Simulation summary

1. rucklidgeite (PbBi2Te4) (R-3m), temperature: 600, bands: hse06, carriers: holes, doping: 19: strained cells' levels (r2SCAN, without spin-orbit coupling) holes' deformation potential 4.3 eV
2. Ba$_6$N$_2$Se$_3$ (R$\bar{3}$c), temperature: 600, bands: hse06, carriers: holes, doping: 19: strained cells' levels (r2SCAN, without spin-orbit coupling) holes' deformation potential 1.5 eV
3. MgAs4 (P41212), temperature: 300, bands: hse06, carriers: holes, doping: 19: strained cells' levels (r2SCAN, without spin-orbit coupling) holes' deformation potential 0.6 eV
4. BaCeAs2 (R-3m), temperature: 600, bands: hse06, carriers: holes, doping: 19: strained cells' levels (r2SCAN, without spin-orbit coupling) holes' deformation potential 1.7 eV
5. Ca$_3$Sb$_2$ (P$\bar{3}$m1), temperature: 900, bands: hse06, carriers: holes, doping: 19: strained cells' levels (r2SCAN, without spin-orbit coupling) holes' deformation potential 3.8 eV
6. stannite Cu$_2$HgSiTe$_4$ (I$\bar{4}$2m), temperature: 600, bands: hse06, carriers: holes, doping: 19: strained cells' levels (r2SCAN, without spin-orbit coupling) holes' deformation potential 2.4 eV
7. herzenbergite (SnS), temperature: 300, bands: hse06, carriers: holes, doping: 19: strained cells' levels (r2SCAN, without spin-orbit coupling) holes' deformation potential 4.9 eV
8. AgHg2AlTe4 (I-42m), temperature: 300, bands: hse06, carriers: holes, doping: 19: strained cells' levels (r2SCAN, without spin-orbit coupling) holes' deformation potential 2.4 eV